Simulation summary

MnPt<sub>6</sub>Cu (space group Fm-3m); r2SCAN meta-GGA; 11 component of the elastic stiffness tensor in Voigt notation: 313 GPa; 12 component of the elastic stiffness tensor in Voigt notation: 193 GPa; 44 component of the elastic stiffness tensor in Voigt notation: 102 GPa
GaCrV<sub>2</sub>O<sub>6</sub> (space group R3); r2SCAN+U; 11 component of the elastic stiffness tensor in Voigt notation: 355 GPa; 12 component of the elastic stiffness tensor in Voigt notation: 185 GPa; 13 component of the elastic stiffness tensor in Voigt notation: 159 GPa; 33 component of the elastic stiffness tensor in Voigt notation: 339 GPa; 44 component of the elastic stiffness tensor in Voigt notation: 68.7 GPa; 14 component of the elastic stiffness tensor in Voigt notation: 4.1 GPa
Sr4Pd2Ag5 (space group P2/m); r2SCAN meta-GGA; 44 component of the elastic stiffness tensor in Voigt notation: 23.2 GPa; 55 component of the elastic stiffness tensor in Voigt notation: 12.4 GPa; 66 component of the elastic stiffness tensor in Voigt notation: 22.2 GPa; 15 component of the elastic stiffness tensor in Voigt notation: -10.6 GPa; 25 component of the elastic stiffness tensor in Voigt notation: 0.5 GPa; 35 component of the elastic stiffness tensor in Voigt notation: -2.2 GPa
full-Heusler Co<sub>2</sub>CrGa; r2SCAN meta-GGA; 11 component of the elastic stiffness tensor in Voigt notation: 272 GPa; 12 component of the elastic stiffness tensor in Voigt notation: 190 GPa; 44 component of the elastic stiffness tensor in Voigt notation: 162 GPa
monoclinic FePO4 (space group P21/c); r2SCAN+U; 44 component of the elastic stiffness tensor in Voigt notation: 49.7 GPa; 55 component of the elastic stiffness tensor in Voigt notation: 27.3 GPa; 66 component of the elastic stiffness tensor in Voigt notation: 37.2 GPa; 15 component of the elastic stiffness tensor in Voigt notation: -33.4 GPa; 25 component of the elastic stiffness tensor in Voigt notation: -17.0 GPa; 35 component of the elastic stiffness tensor in Voigt notation: -24.5 GPa
Ba4Bi2O (space group P21/m); r2SCAN+rVV10; 44 component of the elastic stiffness tensor in Voigt notation: 17.1 GPa; 55 component of the elastic stiffness tensor in Voigt notation: 17.4 GPa; 66 component of the elastic stiffness tensor in Voigt notation: 10.8 GPa; 15 component of the elastic stiffness tensor in Voigt notation: -15.6 GPa; 25 component of the elastic stiffness tensor in Voigt notation: 0.2 GPa; 35 component of the elastic stiffness tensor in Voigt notation: 2.6 GPa
Nb<sub>2</sub>Co<sub>12</sub>P<sub>7</sub> (space group P-6); r2SCAN meta-GGA; 11 component of the elastic stiffness tensor in Voigt notation: 390 GPa; 12 component of the elastic stiffness tensor in Voigt notation: 194 GPa; 13 component of the elastic stiffness tensor in Voigt notation: 163 GPa; 33 component of the elastic stiffness tensor in Voigt notation: 354 GPa; 44 component of the elastic stiffness tensor in Voigt notation: 128 GPa
Ni2IrTe6 (space group C2/m); r2SCAN+rVV10; 11 component of the elastic stiffness tensor in Voigt notation: 150 GPa; 12 component of the elastic stiffness tensor in Voigt notation: 49.0 GPa; 13 component of the elastic stiffness tensor in Voigt notation: 32.5 GPa; 22 component of the elastic stiffness tensor in Voigt notation: 145 GPa; 23 component of the elastic stiffness tensor in Voigt notation: 25.1 GPa; 33 component of the elastic stiffness tensor in Voigt notation: 56.0 GPa
diaspore (AlO(OH)) (space group Pnma); r2SCAN meta-GGA; 11 component of the elastic stiffness tensor in Voigt notation: 343 GPa; 12 component of the elastic stiffness tensor in Voigt notation: 95.3 GPa; 13 component of the elastic stiffness tensor in Voigt notation: 70.8 GPa; 22 component of the elastic stiffness tensor in Voigt notation: 401 GPa; 23 component of the elastic stiffness tensor in Voigt notation: 46.0 GPa; 33 component of the elastic stiffness tensor in Voigt notation: 256 GPa
Zn<sub>2</sub>P<sub>2</sub>S<sub>7</sub> (space group C2); r2SCAN meta-GGA; 11 component of the elastic stiffness tensor in Voigt notation: 65.2 GPa; 12 component of the elastic stiffness tensor in Voigt notation: 23.0 GPa; 13 component of the elastic stiffness tensor in Voigt notation: 9.6 GPa; 22 component of the elastic stiffness tensor in Voigt notation: 48.0 GPa; 23 component of the elastic stiffness tensor in Voigt notation: 11.0 GPa; 33 component of the elastic stiffness tensor in Voigt notation: 95.1 GPa
Sc2ZrTiN4 (space group P2/m); r2SCAN meta-GGA; 11 component of the elastic stiffness tensor in Voigt notation: 487 GPa; 12 component of the elastic stiffness tensor in Voigt notation: 119 GPa; 13 component of the elastic stiffness tensor in Voigt notation: 125 GPa; 22 component of the elastic stiffness tensor in Voigt notation: 484 GPa; 23 component of the elastic stiffness tensor in Voigt notation: 125 GPa; 33 component of the elastic stiffness tensor in Voigt notation: 476 GPa
Zr2WGe2 (space group P4/mbm); r2SCAN meta-GGA; 11 component of the elastic stiffness tensor in Voigt notation: 267 GPa; 12 component of the elastic stiffness tensor in Voigt notation: 164 GPa; 13 component of the elastic stiffness tensor in Voigt notation: 106 GPa; 33 component of the elastic stiffness tensor in Voigt notation: 253 GPa; 44 component of the elastic stiffness tensor in Voigt notation: 127 GPa; 66 component of the elastic stiffness tensor in Voigt notation: 106 GPa
CoIr<sub>2</sub>Pt (space group P4mm); r2SCAN meta-GGA; 11 component of the elastic stiffness tensor in Voigt notation: 572 GPa; 12 component of the elastic stiffness tensor in Voigt notation: 128 GPa; 13 component of the elastic stiffness tensor in Voigt notation: 198 GPa; 33 component of the elastic stiffness tensor in Voigt notation: 379 GPa; 44 component of the elastic stiffness tensor in Voigt notation: 166 GPa; 66 component of the elastic stiffness tensor in Voigt notation: 107 GPa
Ag<sub>4</sub>ZnIn<sub>2</sub> (space group C2/m); r2SCAN meta-GGA; 44 component of the elastic stiffness tensor in Voigt notation: 32.7 GPa; 55 component of the elastic stiffness tensor in Voigt notation: 34.1 GPa; 66 component of the elastic stiffness tensor in Voigt notation: 26.7 GPa; 15 component of the elastic stiffness tensor in Voigt notation: 8.2 GPa; 25 component of the elastic stiffness tensor in Voigt notation: 0.9 GPa; 35 component of the elastic stiffness tensor in Voigt notation: -5.5 GPa
Ag<sub>3</sub>Al<sub>5</sub> (space group Cm); r2SCAN meta-GGA; 44 component of the elastic stiffness tensor in Voigt notation: 41.8 GPa; 55 component of the elastic stiffness tensor in Voigt notation: 50.7 GPa; 66 component of the elastic stiffness tensor in Voigt notation: 53.7 GPa; 15 component of the elastic stiffness tensor in Voigt notation: -6.1 GPa; 25 component of the elastic stiffness tensor in Voigt notation: -1.5 GPa; 35 component of the elastic stiffness tensor in Voigt notation: 12.6 GPa
alpha-(UO<sub>2</sub>)<sub>2</sub>(C<sub>2</sub>O<sub>4</sub>)(OH)<sub>2</sub>·2H<sub>2</sub>O; r2SCAN+rVV10; 44 component of the elastic stiffness tensor in Voigt notation: 14.3 GPa; 55 component of the elastic stiffness tensor in Voigt notation: 41.5 GPa; 66 component of the elastic stiffness tensor in Voigt notation: 12.3 GPa; 14 component of the elastic stiffness tensor in Voigt notation: 1.1 GPa; 15 component of the elastic stiffness tensor in Voigt notation: -7.5 GPa; 16 component of the elastic stiffness tensor in Voigt notation: -6.3 GPa
ordered Ti<sub>2</sub>Ga<sub>2.5</sub>Al<sub>0.5</sub> (space group P4/m); r2SCAN meta-GGA; 11 component of the elastic stiffness tensor in Voigt notation: 212 GPa; 12 component of the elastic stiffness tensor in Voigt notation: 63.4 GPa; 13 component of the elastic stiffness tensor in Voigt notation: 81.1 GPa; 33 component of the elastic stiffness tensor in Voigt notation: 206 GPa; 44 component of the elastic stiffness tensor in Voigt notation: 108 GPa; 66 component of the elastic stiffness tensor in Voigt notation: 68.6 GPa
CaPd<sub>5</sub>In<sub>2</sub> (space group I4/mmm); r2SCAN meta-GGA; 11 component of the elastic stiffness tensor in Voigt notation: 163 GPa; 12 component of the elastic stiffness tensor in Voigt notation: 65.6 GPa; 13 component of the elastic stiffness tensor in Voigt notation: 107 GPa; 33 component of the elastic stiffness tensor in Voigt notation: 131 GPa; 44 component of the elastic stiffness tensor in Voigt notation: 59.6 GPa; 66 component of the elastic stiffness tensor in Voigt notation: 29.2 GPa
Mg<sub>5</sub>Pd<sub>6</sub>As (space group Cmmm); r2SCAN meta-GGA; 44 component of the elastic stiffness tensor in Voigt notation: 59.6 GPa; 55 component of the elastic stiffness tensor in Voigt notation: 54.9 GPa; 66 component of the elastic stiffness tensor in Voigt notation: 2.2 GPa
TiTaMo (space group C2/m); r2SCAN meta-GGA; 46 component of the elastic stiffness tensor in Voigt notation: -10.6 GPa
HfTiInC (space group P-3m1); r2SCAN meta-GGA; 11 component of the elastic stiffness tensor in Voigt notation: 296 GPa; 12 component of the elastic stiffness tensor in Voigt notation: 68.0 GPa; 13 component of the elastic stiffness tensor in Voigt notation: 61.2 GPa; 33 component of the elastic stiffness tensor in Voigt notation: 260 GPa; 44 component of the elastic stiffness tensor in Voigt notation: 90.1 GPa; 14 component of the elastic stiffness tensor in Voigt notation: -5.2 GPa
NiV<sub>2</sub>S<sub>6</sub> (space group C2/m); r2SCAN+rVV10; 44 component of the elastic stiffness tensor in Voigt notation: 29.0 GPa; 55 component of the elastic stiffness tensor in Voigt notation: 17.1 GPa; 66 component of the elastic stiffness tensor in Voigt notation: 12.2 GPa; 15 component of the elastic stiffness tensor in Voigt notation: 4.1 GPa; 25 component of the elastic stiffness tensor in Voigt notation: 2.8 GPa; 35 component of the elastic stiffness tensor in Voigt notation: 18.9 GPa
Na<sub>3</sub>AlS<sub>3</sub> (space group P2<sub>1</sub>/c); r2SCAN meta-GGA; 11 component of the elastic stiffness tensor in Voigt notation: 48.9 GPa; 12 component of the elastic stiffness tensor in Voigt notation: 15.2 GPa; 13 component of the elastic stiffness tensor in Voigt notation: 22.5 GPa; 22 component of the elastic stiffness tensor in Voigt notation: 48.0 GPa; 23 component of the elastic stiffness tensor in Voigt notation: 22.7 GPa; 33 component of the elastic stiffness tensor in Voigt notation: 47.9 GPa
V<sub>3</sub>Ru<sub>5</sub> (space group Cmmm); r2SCAN meta-GGA; 44 component of the elastic stiffness tensor in Voigt notation: 173 GPa; 55 component of the elastic stiffness tensor in Voigt notation: 148 GPa; 66 component of the elastic stiffness tensor in Voigt notation: 145 GPa